Computed values

- zinc blende gallium arsenide (No. 216), substitutional Se impurity at the As site paired with a Ga vacancy, charge 0, spin 1, about Cs symmetry, nucleus: Ga with 4 As at 2.46 to 2.48 Å, 4.52 Å from the atom with the most spin, mean of 2 alike: DD-PBE0 on HSE06 geometries (remark: the ground state is unsure) Voronoi atomic spin population ρ 0.031 electrons
- ordered PbZr0.5Ti0.5O3 (No. 160), substitutional Ni impurity at the Ti site, atoms exchanged with reservoirs of the pure elements: HSE06 (remark: a hybrid suits this metal reservoir poorly; not checked against measurements) formation energy with the Fermi level at midgap 5.86 eV, ground-state defect charge for E_F − E_V = E_g/2 -2 e, E_f(q = +2, E_F = E_VBM) 8.02 eV, E_f(q = -1, E_F = E_VBM) 9.29 eV, E_f(q = -2, E_F = E_VBM) 9.78 eV, E_f(q = -4, E_F = E_VBM) 17.48 eV
- gas-phase protolysis Ti(CH3CH(CH3)O)4 + HI → Ti(CH3CH(CH3)O)3I + CH3CH(CH3)OH: ωB97M-V//ωB97X-D3(BJ) (remark: this method missed its lab check on transition metals' reaction enthalpies) molar reaction enthalpy Δ_rH at T = 298 K -19.4 kJ mol⁻¹, Gibbs free energy of reaction at 100 °C and 1 bar -32.2 kJ mol⁻¹, Gibbs free energy of reaction at 200 °C and 1 bar -36.2 kJ mol⁻¹, Gibbs free energy of reaction at 300 °C and 1 bar -40.1 kJ mol⁻¹, Gibbs free energy of reaction at 400 °C and 1 bar -44.0 kJ mol⁻¹
- ZrSiO4 (zirconium silicate) (No. 141), substitutional La impurity at the Zr site paired with a substitutional Y impurity at the Zr site, charge 0, spin 1, about C1 symmetry, nucleus: Y with 8 O at 2.20 to 2.62 Å, part of the defect, 6.04 Å from the atom with the most spin: HSE06 (remark: the defect's images may have set the spin's place; the isotropic part lacks core polarization) ⁸⁹Y hyperfine A-tensor eigenvalue of smallest magnitude 2.52 MHz, ⁸⁹Y HFC principal value (middle in magnitude) 4.87 MHz, yttrium-89 principal hyperfine coupling of greatest magnitude 5.57 MHz
- the reaction Ni(CH3)Cl* → NiCl* + CH3* on Al-terminated Ni2Al3(10-11): r2SCAN+rVV10//rev-vdW-DF2 (remark: the same calculation in rev-vdW-DF2 missed its lab check; the saddle has no imaginary mode on a rigid slab) activation energy from the adsorbed reactant 0.33 eV
- InGaZnO4 (IGZO) (No. 10), substitutional Si impurity at the Ga site paired with a Ga vacancy, cation-ordered cell, M = 1 μB at charge -1, M = 0 μB at charge -2, metastable structure in charge state -1: r2SCAN + one-dimensional multiphonon theory with HSE06 coupling (remark: one charge is never the lowest (negative U); from an extrapolated curve; near or past the s-wave limit, so it only shows fast capture; depends on where the coupling is taken; such values missed their lab check badly, and real capture can be far faster) hole-capture cross section of the -2 charge state at room temperature, direct multiphonon process 7.5e-14 cm²
- a-InGaO (In:Ga = 3:1), Ga atom (bonded to 4 O; to 6 O without the defect; 2.04 Å from the defect) at an O vacancy (charge +2; the missing O was bonded to 2 In and 1 Ga; nearest metals Ga at 2.0 Å, In at 2.5 Å, In at 3.0 Å, In at 3.2 Å and Ga at 3.4 Å): LAK on r2SCAN geometries (remark: such values missed their lab check; a learned potential made the glass; includes a lasting rearrangement of the glass; the sign means little, as η is near 1) ⁷¹Ga quadrupolar coupling constant C_Q -18.8 MHz
- a-InZnO (In:Zn = 1:5), O atom (neighbours Zn at 1.94 Å (which has 3 O), Zn at 2.01 Å (4 O), Zn at 2.01 Å (5 O), Zn at 2.04 Å (4 O); 3.33 Å from the defect) at interstitial H (charge -1; as H on metal; nearest metals Zn at 1.7 Å, Zn at 1.7 Å, Zn at 2.6 Å, In at 2.6 Å and In at 3.3 Å): HSE06 ΔSCF on r2SCAN geometries (remark: not checked against measurements; a learned potential made the glass; usually not the lowest form at this charge; without the cell's charged background, about 0.2 eV higher per unit of positive charge) XPS chemical shift ΔE_b of the O 1s level relative to its mean in the defect-free film 0.29 eV
- theta-aluminum oxide, Cr interstitial migration, path: the lowest for long-range travel along one line, charge 0: r2SCAN (remark: a rival form or path lies close; the supercell may bias an open shell's anisotropy; not checked against measurements) lowest principal component of the activation elastic dipole tensor, transition state minus the orientation average of the ground state (positive if the crystal expands) -1.6 eV, ΔP_2 (ΔP_1 ≤ ΔP_2 ≤ ΔP_3), principal values of the saddle-point elastic dipole minus the orientation-averaged ground-state dipole, positive = expansive -0.4 eV, highest principal value of the activation elastic dipole tensor (saddle point minus orientation-averaged ground state, positive for expansion) 1.4 eV
- MgO(111), fluorinated (13.1 μ-F per nm²), with 6.6 HF adsorbed per nm², 0.92 nm² surface cell: RPBE//r2SCAN+rVV10 (remark: a rebuilt layer, which a real surface needn't reach) vacuum level shift relative to the unmodified surface, referenced to the electrostatic potential deep in the slab -0.35 eV
- amorphous SiO2 with 4.1 OH/nm², band of the O-H stretch of hydrogen-bonded OH bonded to Hf and Si (one mode per cell) at the reacting site before the step O-H* + O-HfBr3* → (O)2HfBr2* + HBr (earlier: HfBr4 binds at O-H and loses Br as HBr), cell area 1.5 nm²: rev-vdW-DF2 (remark: not checked against measurements; one small patch, and a learned potential made the glass) infrared intensity per cell for polarization perpendicular to the surface 92 km/mol
- ruthenium (0001) bearing a complete H adlayer in the fcc positions, C atom (in a molecule with no bond to the surface; bonded to 3 H and Si; one of 3 alike) of intact adsorbed SiMe3(NEt2), surface coverage 0.99 nm⁻²: r2SCAN ΔSCF on r2SCAN+rVV10 geometries (remark: its lab check passed, but had no case like this; at best metastable, as a reacted form is lower; the hole is probably overscreened in this small cell; a charge-transfer final state, so the main line may lie higher) C 1s core-level binding energy relative to E_F (calibrated against one experimental peak) 284.45 eV
- a-InGaO (In:Ga = 1:5), O atom (neighbours Ga at 1.85 Å (which has 4 O), Ga at 1.89 Å (4 O), Ga at 1.94 Å (3 O); 3.32 Å from the defect) at an O vacancy with one H 2.1 Å away (charge 0; as H on metal; the missing O was bonded to 3 Ga; the metals nearest to the vacant site are Ga at 1.7 Å, Ga at 2.2 Å, Ga at 2.4 Å, Ga at 3.2 Å and Ga at 3.4 Å): r2SCAN (remark: a learned potential made the glass; this form is never the stable one in HSE06) spin-up minus spin-down s-electron count in the atomic PAW sphere 0.010 electrons, atomic p spin population (PAW sphere) 0.050 electrons
- trifluoroacetylacetone (enol) adsorbed on bare monoclinic ZrO2(-111), coverage 0.75 per nm², reacted: split into C5H4O2F3 (on Zr) and H (on O), 1 O-H bond opened: r2SCAN+rVV10 (remark: not checked against measurements; other products may be lower) energy change on reactive adsorption of the gas-phase molecule (negative if exothermic) -2.88 eV
- Si2CN4 (silicon carbodiimide nitride) (No. 41), substitutional Ca impurity at the C site: r2SCAN (remark: this charge state isn't settled) Ca–N nearest-neighbour bond length for charge +2 2.39 Å, Δr(Ca) from the lattice site, q = +2 2.28 Å, Ca–N nearest-neighbour bond length for charge +1 2.24 Å, Δr(Ca) from the lattice site, q = +1 2.46 Å, Ca–N nearest-neighbour bond length for charge 0 2.26 Å, Δr(Ca) from the lattice site, q = 0 2.18 Å
- amorphous 4:1:1 indium-gallium-zinc oxide, O atom (bonded to 2 In and 1 Ga; 3.32 Å from the defect) at an O vacancy (charge 0; the missing O was bonded to 4 In; nearest metals In at 1.6 Å, In at 1.9 Å, In at 2.0 Å, In at 2.7 Å and In at 3.6 Å): LAK on r2SCAN geometries (remark: such values missed their lab check; a learned potential made the glass) nuclear quadrupole coupling constant C_Q of ¹⁷O 4.75 MHz
- strontium and germanium co-doped zinc blende AlN, 4.17 at.% Sr and 4.17 at.% Ge on the cation sublattice, cell and ions relaxed to zero stress, single Al44Sr2Ge2N48 SQS cell: HSE06 on r2SCAN+rVV10 geometries (remark: not checked against measurements) energy relative to the wurtzite phase 68.6 meV per formula unit
- a-InZnO (In:Zn = 2:1), O atom (bonded to 2 In and 2 Zn; 2.71 Å from the defect) at an O vacancy holding two H (charge 0; as two H on metals; the missing O was bonded to 3 In and 1 Zn; nearest metals In at 2.0 Å, In at 2.1 Å, In at 2.4 Å, Zn at 2.7 Å and In at 3.3 Å): LAK on r2SCAN geometries (remark: such values missed their lab check; a learned potential made the glass) nuclear quadrupole coupling constant C_Q of ¹⁷O -1.96 MHz
- initially bare amorphous HfO2, then with 0.8 HCl per nm² added, recoil ejection of HfCl from the surface, single trajectory, 25.37 eV kick to the whole HfCl group along the outward normal (5 Hf-O surface bonds, Hf 2.21 Å below the topmost atom), 1.19 nm² cell at 0 K, fragment taken as the kicked atoms with the ligands they carried, less any lost on the way: r2SCAN molecular dynamics (remark: may be off, as the trajectory didn't conserve energy well; a learned potential made the glass) E_⊥ of the departing fragment at 244.3 fs 2.06 eV, E_⊥ of the departing fragment at 283.3 fs 1.67 eV, E_⊥ of the departing fragment at 322.3 fs 1.55 eV, E_⊥ of the departing fragment at 378.46 fs 0.58 eV
- the gas-phase dissociation Sc(NEtMe)2(OH) → Sc(NEtMe)(OH) + NEtMe: ωB97M-V//ωB97X-D3(BJ) (remark: not checked against measurements) bond strength (BDE, 0 K) 3.71 eV
- cubic yttria (No. 206), substitutional Si impurity at the Y site paired with an O interstitial, charge -1, C1 symmetry, local vibrational mode: the 5th highest of 5 found about its light atoms: r2SCAN (remark: its lab check passed, but had no case like this; may lie within the host's longitudinal optical band) ω_harm 636 1/cm, harmonic wavenumber after ¹⁶O → ¹⁸O isotopic substitution of the defect's oxygen 631 1/cm
- Sb_5 adsorbed on pristine rutile TiO2(110), no reaction with the surface: r2SCAN+rVV10 (remark: this method missed its lab check; depends on the slab's thickness) total energy difference, heaped or upright configuration minus flat-lying configuration -0.68 eV
- Y2Si2O7 in the amorphous state, reaction Si-O + HF → Si-F + H-O of one molecule with one Si-O bond, one scissile bond (1.58 Å, chosen for a low TS), attacked Si center bound to 4 O, leaving-group O to 1 Si and 2 Y at 99° and 158° to the scissile bond: PBE0-D3(BJ) on r2SCAN+rVV10 geometries (remark: a learned potential made the glass) calculated Γ-point band gap of the cell before the molecule is introduced 6.63 eV
- an O vacancy holding one H in amorphous Sn-Zn oxide (Sn:Zn = 2:1), mean over sites: r2SCAN + transition-state theory (remark: a learned potential made the glass; not checked against measurements; in r2SCAN it would probably ionise first at some sites) log10 rate constant (s⁻¹) at 100 °C for transfer of H from metal to oxygen forming OH, lowest-barrier path, charge state +1 0.0, log10 rate constant (s⁻¹) at 250 °C for transfer of H from metal to oxygen forming OH, lowest-barrier path, charge state +1 3.8, log10 rate constant (s⁻¹) at 400 °C for transfer of H from metal to oxygen forming OH, lowest-barrier path, charge state +1 6.0
- H interstitial at the coincidence-lattice interface between NiAl(110) and N-terminated wurtzite AlN(000-1), one solute per 0.93 nm² of interface, lattice-matched at 8:11 surface cells with a 12.4° twist, mismatch strain of 3.7% and -2.7% taken up by AlN: RPBE (remark: the same calculation in r2SCAN missed its lab check; an idealized interface, with no sites tried inside the AlN; the conductor would break within itself first) Δ(2γ_int) per solute atom in the Rice-Wang model, solute on the NiAl fracture surface (negative = embrittling) -0.41 eV
- 4H-SiC(000-1), with one H on each top C atom, after adsorbing 1.0 HCl per nm², 0.98 nm² cell: r2SCAN+rVV10 (remark: a rebuilt layer, which a real surface needn't reach; from a provisional projection; on the hexagonally stacked one of this polytype's two terraces) mean ICOHP per H-C bond, added H with 1 C neighbors -9.03 eV, ICOBI-derived mean bond order of H–C bonds formed by added H having 1 C in the first coordination shell 0.87
- pre-reactive complex for the protonolysis reaction Ta(CH3O)2(OH)3 + H2O → Ta(CH3O)(OH)4 + CH3OH in the gas phase, singlet state: PW6B95-D3(BJ)//ωB97X-D3(BJ) (remark: not checked against measurements) 298 K enthalpy referenced to the isolated reactants -38.0 kJ mol⁻¹
- W (tungsten) (No. 229), randomly placed Ni atoms on W sites, defect-to-lattice-site ratio 3.0:100: PBEsol root mean square deviation (RMSD) of atomic positions from the lattice sites 0.02 Å, largest principal lattice strain in any cell vs. the perfect crystal at the same volume (±2 points) 0.1 %
- O vacancy near the interface of SiO2 on Si0.5Ge0.5(001) strained to Si, 2.0 Å into the amorphous SiO2 from interface 1, total charge 0, reaction: Si-Si + HF → Si-F + H-Si: r2SCAN+rVV10 (remark: one path at one site in one model; an end point may not be fully relaxed; more than one step, with one saddle converged; not checked against measurements) forward activation energy 1.07 eV
- cubic indium phosphide (No. 216), P-on-In antisite defect paired with a P-on-In antisite defect, energetically preferred configuration in each charge state: HSE06 charge-state +2 relaxation volume, Fermi level pinned to the valence band edge -27.6 Å^3, relaxation volume for q = +2, E_F at the CBM 0.8 Å^3, biaxial strain coefficient of the defect formation energy ((001) plane, tensile positive), lowest value over all orientations, charge state +2, Fermi energy at the valence-band edge -4 meV/%, (dE_f/dε_∥)_max over orientations, (001) biaxial strain, tension positive, q = +2, E_F = E_VBM 168 meV/%, lowest slope of formation energy vs. tensile strain among defect orientations, uniaxial stress along [110], charge +2, Fermi level at the valence band maximum -99 meV/%, strain coefficient of the formation energy (tension positive) for uniaxial loading along [110] with free lateral relaxation, most positive over orientations, charge +2, Fermi level at E_V 103 meV/%
- P21/c ZrO2 with 6.25% of the cations replaced by Mg and 12.5% by Ta, cell and ions relaxed to zero stress, single Zr26Ta4Mg2O64 SQS cell: r2SCAN (remark: not checked against measurements) calculated band gap E_g (counting any defect levels) 3.93 eV
- polar orthorhombic (Pca21) HfO2 with Y on 3.12% of the cation sites and P on 3.12% of the cation sites, cell and ions relaxed to zero stress, single Hf30YPO64 SQS cell: r2SCAN+rVV10 (remark: not checked against measurements) average high-frequency dielectric constant ε_∞ 4.64